Formula	System	Theory	Remark	Result
amorphous InGaZnO4	O atom (bonded to 1 In and 2 Ga; 2.38 Å from the defect) at an O vacancy (charge 0; the missing O was bonded to 2 Ga and 1 Zn; nearest metals Ga at 1.1 Å, Zn at 2.1 Å, Ga at 2.8 Å, Ga at 3.0 Å and Ga at 3.2 Å)	LAK on r2SCAN geometries	such values missed their lab check; a learned potential made the glass	NQCC C_Q for ¹⁷O 4.94 MHz
non-crystalline In–Ga–Zn oxide with [In]:[Ga]:[Zn] = 2:1:1	O atom (bonded to 2 In and 2 Ga; to 1 In and 2 Ga without the defect; 2.87 Å from the defect) at an O vacancy (charge +2; the missing O was bonded to 2 In and 1 Ga; nearest metals In at 2.3 Å, Ga at 2.4 Å, In at 2.4 Å, In at 2.7 Å and Ga at 3.5 Å)	LAK on r2SCAN geometries	such values missed their lab check; a learned potential made the glass; includes a lasting rearrangement of the glass	NQCC C_Q for ¹⁷O -2.26 MHz
non-crystalline In–Ga–Zn oxide with [In]:[Ga]:[Zn] = 1:3:6	O atom (bonded to 1 In, 1 Ga and 1 Zn; 3.13 Å from the defect) at an O vacancy holding one H (charge -1; as H on metal; the missing O was bonded to 1 In, 1 Ga and 1 Zn; nearest metals Ga at 2.1 Å, Zn at 2.3 Å, Zn at 3.1 Å, In at 3.4 Å and Zn at 3.5 Å)	r2SCAN	such values missed their lab check; a learned potential made the glass; it may ionize in a larger cell; metals trap two of the electrons, and in HSE06 such forms are almost never as stable as charge +1	NQCC C_Q for ¹⁷O 3.92 MHz; asymmetry parameter of the nuclear quadrupole interaction 0.77
non-crystalline In–Ga–Zn oxide with [In]:[Ga]:[Zn] = 1:3:2	O atom (of a hydroxyl; neighbours Ga at 1.83 Å (which has 4 O), Zn at 2.19 Å (3 O); H at 0.979 Å; 0.98 Å from the defect) at interstitial H (charge -1; as a hydroxyl; nearest metals Ga at 2.3 Å, Zn at 2.5 Å, Ga at 2.8 Å, Zn at 2.8 Å and Ga at 2.9 Å)	HSE06 on r2SCAN geometries	such values missed their lab check; a learned potential made the glass; metals trap two of the electrons, and in HSE06 such forms are almost never as stable as charge +1	NQCC C_Q for ¹⁷O -6.00 MHz; asymmetry parameter of the nuclear quadrupole interaction 0.79
amorphous In2O3 (a-In2O3)	O atom (bonded to 3 In at 2.07 to 2.14 Å), defect-free, quenched sample 2	r2SCAN with semicore states	such values missed their lab check; a learned potential made the glass	NQCC C_Q for ¹⁷O 4.68 MHz
non-crystalline In–Ga–Zn oxide with [In]:[Ga]:[Zn] = 1:1:4	O atom (bonded to 4 Zn; 3.12 Å from the defect) at an O vacancy holding one H (charge -1; as H on metal; the missing O was bonded to 1 Ga and 3 Zn; nearest metals Ga at 1.7 Å, Zn at 2.0 Å, Zn at 2.5 Å, Zn at 2.6 Å and Zn at 3.3 Å)	HSE06 on r2SCAN geometries	such values missed their lab check; a learned potential made the glass; it may ionize in a larger cell; metals trap two of the electrons, and in HSE06 such forms are almost never as stable as charge +1; includes a lasting rearrangement of the glass	NQCC C_Q for ¹⁷O -2.80 MHz
non-crystalline In–Ga–Zn oxide with [In]:[Ga]:[Zn] = 5:1:3	O atom (bonded to 2 In, 1 Ga and 1 Zn; 3.65 Å from the defect) at an O vacancy (charge 0; the missing O was bonded to 2 In, 1 Ga and 1 Zn; nearest metals In at 1.6 Å, In at 2.0 Å, Zn at 2.5 Å, Ga at 2.8 Å and Zn at 3.6 Å)	r2SCAN	such values missed their lab check; a learned potential made the glass	NQCC C_Q for ¹⁷O 3.14 MHz; asymmetry parameter of the nuclear quadrupole interaction 0.25
non-crystalline In–Ga–Zn oxide with [In]:[Ga]:[Zn] = 3:2:1	O atom (bonded to 3 In and 1 Zn at 1.93 to 2.30 Å), defect-free, quenched sample 1	LAK on r2SCAN geometries	such values missed their lab check; a learned potential made the glass; the sign means little, as η is near 1	NQCC C_Q for ¹⁷O -1.94 MHz
non-crystalline In–Ga–Zn oxide with [In]:[Ga]:[Zn] = 1:2:1	O atom (bonded to 2 In and 2 Zn; 3.96 Å from the defect) at an O vacancy (charge 0; the missing O was bonded to 1 In, 2 Ga and 1 Zn; nearest metals Ga at 1.6 Å, In at 1.7 Å, Ga at 2.5 Å, Zn at 2.6 Å and In at 3.8 Å)	HSE06 on r2SCAN geometries	such values missed their lab check; a learned potential made the glass	NQCC C_Q for ¹⁷O -2.25 MHz
a-Ga-Zn-O (cation ratio Ga:Zn = 1:1)	O atom (bonded to 2 Ga and 1 Zn; 2.74 Å from the defect) at an O vacancy (charge 0; the missing O was bonded to 2 Ga and 2 Zn; nearest metals Zn at 1.7 Å, Ga at 1.8 Å, Ga at 1.8 Å, Zn at 2.6 Å and Zn at 3.1 Å)	HSE06 on r2SCAN geometries	such values missed their lab check; a learned potential made the glass; the sign means little, as η is near 1	NQCC C_Q for ¹⁷O -4.54 MHz
a-Ga-Zn-O (cation ratio Ga:Zn = 1:2)	O atom (bonded to 3 Ga; 3.83 Å from the defect) at interstitial H (charge -1; as a hydroxyl; nearest metals Zn at 2.4 Å, Ga at 2.4 Å, Zn at 2.4 Å, Zn at 2.7 Å and Zn at 2.7 Å)	HSE06 on r2SCAN geometries	such values missed their lab check; a learned potential made the glass; metals trap two of the electrons, and in HSE06 such forms are almost never as stable as charge +1	NQCC C_Q for ¹⁷O 6.28 MHz
amorphous In-Ga-Zn oxide (In:Ga:Zn = 2:2:1)	O atom (bonded to 2 In and 1 Ga; 3.86 Å from the defect) at interstitial H (charge -1; as a hydroxyl; nearest metals In at 2.6 Å, In at 2.6 Å, In at 2.8 Å, Zn at 3.1 Å and In at 3.2 Å)	HSE06 on r2SCAN geometries	such values missed their lab check; a learned potential made the glass; metals trap two of the electrons, and in HSE06 such forms are almost never as stable as charge +1; includes a lasting rearrangement of the glass; the sign means little, as η is near 1	NQCC C_Q for ¹⁷O 3.75 MHz
non-crystalline In–Ga–Zn oxide with [In]:[Ga]:[Zn] = 4:2:3	O atom (bonded to 2 In and 1 Ga at 1.84 to 2.19 Å), defect-free, quenched sample 6	HSE06 on r2SCAN geometries	such values missed their lab check; a learned potential made the glass; the sign means little, as η is near 1	NQCC C_Q for ¹⁷O 4.94 MHz
amorphous In-Zn oxide (In:Zn = 1:1)	O atom (bonded to 2 In and 2 Zn; 3.06 Å from the defect) at an O vacancy (charge 0; the missing O was bonded to 2 In and 1 Zn; nearest metals Zn at 1.7 Å, In at 1.7 Å, In at 2.1 Å, In at 3.2 Å and In at 3.4 Å)	HSE06 on r2SCAN geometries	such values missed their lab check; a learned potential made the glass	NQCC C_Q for ¹⁷O -1.38 MHz